Computed values

Sn₄GeSiC₂ in Pm / PET-OMat-S (machine-learned potential) / elastic Debye temperature 204.9 K